First-principles data

RPBE//rev-vdW-DF2 gives Nb(CH3)3Cl2 on CH3-covered, Si-terminated NbSi2(10-12) (CH3 coverage 6.5 nm⁻²) (1.53 nm² cell) (remark: the same calculation in rev-vdW-DF2 missed its lab check on clean surfaces; the surface itself rearranges; may include a further rebuilding of the surface) an adsorption energy, with more negative values meaning stronger binding of 0.27 eV.
r2SCAN+rVV10//rev-vdW-DF2 gives ScI3 on Al/Sc-terminated Al3Sc(111) in the presence of preadsorbed C2H5 (5.2 × 10¹⁴ cm⁻²) (1.16 nm² cell) (remark: the same calculation in rev-vdW-DF2 missed its lab check on clean surfaces) an adsorption energy, with more negative values meaning stronger binding of -1.48 eV.
rev-vdW-DF2 gives adsorbed MoCl4 on Mo(321) with preadsorbed Al at 5.4 atoms/nm² (1.11 nm² cell) (remark: this method missed its lab check on clean surfaces; it may split as it lands) an adsorption energy, with more negative values meaning stronger binding of -4.63 eV.
HSE06-D3//r2SCAN+rVV10 gives W(CO)6 on the fully Si–H terminated 4H-SiC(0001) surface (coverage 1.02 per nm², intact) (remark: not checked against measurements) an Ead (negative values indicate attraction to the surface) of -0.45 eV.
rev-vdW-DF2//r2SCAN+rVV10 gives HBr adsorption on fluorinated monoclinic ZrO2(001), bridging F coverage 7.5 nm⁻² (coverage 0.93 per nm², intact) (remark: not checked against measurements; at best metastable, as a reacted form is lower in r2SCAN+rVV10) an Ead (negative values indicate attraction to the surface) of -0.47 eV.
r2SCAN+rVV10 gives Mo(CO)6/Si(100)-(2×1) with NH2 and H on opposite ends of each dimer and every NH2 on the same side of the row (coverage 0.85 per nm², intact) (remark: not checked against measurements) an Ead (negative values indicate attraction to the surface) of -0.49 eV.
RPBE-D3//r2SCAN+rVV10 gives HBr adsorbed on α-cristobalite SiO2(101) with 4.9 NH2 per nm² (coverage 0.61 per nm², intact) (remark: not checked against measurements; the surface is metastable, as it has a lower form; at best metastable, as a reacted form is lower in r2SCAN+rVV10) an Ead (negative values indicate attraction to the surface) of -0.42 eV.
rev-vdW-DF2//r2SCAN+rVV10 gives aniline adsorbed on bare amorphous HfO2 (coverage 0.84 per nm², intact) (remark: not checked against measurements; one small patch, and a learned potential made the glass) an Ead (negative values indicate attraction to the surface) of -1.85 eV.
r2SCAN+rVV10 gives CHF3 adsorbed on a bare GaAs(110) slab (coverage 0.74 per nm², intact) (remark: this method missed its lab check) an Ead (negative values indicate attraction to the surface) of -0.30 eV.
RPBE//rev-vdW-DF2 predicts that CH3 adsorbed on Ru/Si-terminated CsCl-type RuSi(110) precovered with 6.2 CO per nm² (0.97 nm² cell) (remark: the same calculation in rev-vdW-DF2 missed its lab check on clean surfaces; the surface itself rearranges) has an adsorption energy, with more negative values meaning stronger binding of -1.40 eV and a change in adsorbate binding energy from the clean surface (positive = weakened, negative = strengthened) of -0.06 eV.
optB88-vdW//rev-vdW-DF2 predicts that Al(N(CH3)2)3/Ni2Al3(10-11) (Al-terminated) (remark: the same calculation in rev-vdW-DF2 missed its lab check) has an adsorption energy, with more negative values meaning stronger binding of -3.27 eV and a formation energy relative to Al(s), CH4(g), NH3(g) and H2(g) of 1.36 eV.
r2SCAN+rVV10//rev-vdW-DF2 gives CH3CH(CH3)OH adsorbed on the Rh(111) surface with 1.9 preadsorbed Cp ligands per nm² (1.57 nm² cell) (remark: the same calculation in rev-vdW-DF2 missed its lab check on clean surfaces; the slab's lower magnetic state isn't used) an adsorption energy, with more negative values meaning stronger binding of -0.86 eV.
rev-vdW-DF2//r2SCAN+rVV10 gives EtSH adsorbed on GaN(10-10), with one OH on each top Ga and one H on each top N (coverage 1.01 per nm², intact) (remark: not checked against measurements) an Ead (negative values indicate attraction to the surface) of -0.43 eV.
optB88-vdW//rev-vdW-DF2 predicts that atomic I adsorbed on Ni/Si-terminated NiSi(111) precovered with 1.9 (EtCp) per nm² (1.54 nm² cell) (remark: the same calculation in rev-vdW-DF2 missed its lab check on clean surfaces) has an adsorption energy, with more negative values meaning stronger binding of -2.92 eV.
r2SCAN+rVV10//rev-vdW-DF2 gives AlCl3 adsorbed on Al-terminated γ-TiAl(110) precovered with 4.4 N(CH3)2 per nm² (1.37 nm² cell) (remark: the same calculation in rev-vdW-DF2 missed its lab check on clean surfaces; the surface itself rearranges; the layer rearranges into a higher form than its reference, and a lower one may exist; the slab's lower magnetic state isn't used) an adsorption energy, with more negative values meaning stronger binding of -1.11 eV.
rev-vdW-DF2 gives NH3(ads) on Ru(10-15) at a preadsorbed DMBD coverage of 1.2 nm⁻² (1.69 nm² cell, dmbd: 2,3-dimethylbutadiene) (remark: this method missed its lab check on clean surfaces) an adsorption energy, with more negative values meaning stronger binding of -1.21 eV.
r2SCAN+rVV10 predicts that Ru(EtCp)2 adsorbed on bare β-Si3N4(0001) (coverage 0.67 per nm², intact) (remark: not checked against measurements; partly dissociated, with a bond stretched by over 18%; the surface is metastable, as it has a lower form) has an Ead (negative values indicate attraction to the surface) of -3.57 eV.
RPBE//rev-vdW-DF2 gives PH3 adsorbed on Al/Ru-terminated RuAl(110) (remark: the same calculation in rev-vdW-DF2 missed its lab check; some starts fell apart, so it may be short-lived) an adsorption energy, with more negative values meaning stronger binding of -1.23 eV.
optB88-vdW//rev-vdW-DF2 predicts that CoF2 adsorbed on Co/Si-terminated CoSi2(110) (remark: the same calculation in rev-vdW-DF2 missed its lab check; some starts fell apart, so it may be short-lived) has an adsorption energy, with more negative values meaning stronger binding of -2.67 eV and a formation energy E_f with respect to solid cobalt and gaseous HF and H2 of -0.43 eV.
optB88-vdW//rev-vdW-DF2 predicts that Al(CH3CH(CH2)CH3)3 adsorbed on Al-terminated θ-CuAl2(001) precovered with 1.6 dmap per nm² (1.83 nm² cell, dmap: 1-dimethylamino-2-propoxide) (remark: the same calculation in rev-vdW-DF2 missed its lab check on clean surfaces; the layer rearranges into a higher form than its reference, and a lower one may exist; an adsorbed state may be short-lived; it may split as it lands) has an adsorption energy, with more negative values meaning stronger binding of -1.49 eV and a change in adsorbate binding energy from the clean surface (positive = weakened, negative = strengthened) of -0.03 eV.
r2SCAN+rVV10//rev-vdW-DF2 gives NO* on PF3-precovered Ir(111), 2.9 PF3 nm⁻² (1.03 nm² cell) (remark: the same calculation in rev-vdW-DF2 missed its lab check on clean surfaces) an adsorption energy, with more negative values meaning stronger binding of -2.22 eV and a change in adsorbate binding energy from the clean surface (positive = weakened, negative = strengthened) of 0.05 eV.
r2SCAN+rVV10//rev-vdW-DF2 predicts that Co(CO)4 adsorbed on Co/Si-terminated CoSi(100) precovered with 12.8 H per nm² (1.17 nm² cell) (remark: the same calculation in rev-vdW-DF2 missed its lab check on clean surfaces; the layer rearranges into a higher form than its reference, and a lower one may exist; it may split as it lands; the slab's lower magnetic state isn't used) has an adsorption energy, with more negative values meaning stronger binding of -1.51 eV.
rev-vdW-DF2 predicts that Al(C2H5)3 adsorbed on Al/Rh-terminated RhAl(110) precovered with 15.8 Rh per nm² (1.01 nm² cell) (remark: this method missed its lab check on clean surfaces; an adsorbed state may be short-lived; it may split as it lands) has an adsorption energy, with more negative values meaning stronger binding of -3.09 eV and a change in adsorbate binding energy from the clean surface (positive = weakened, negative = strengthened) of -1.35 eV.
r2SCAN+rVV10//rev-vdW-DF2 predicts that H2 adsorbed on Si-terminated tetragonal WSi2(112) precovered with 9.6 H per nm² (1.24 nm² cell) (remark: the same calculation in rev-vdW-DF2 missed its lab check on clean surfaces) has an adsorption energy, with more negative values meaning stronger binding of -0.07 eV and a change in adsorbate binding energy from the clean surface (positive = weakened, negative = strengthened) of -0.02 eV.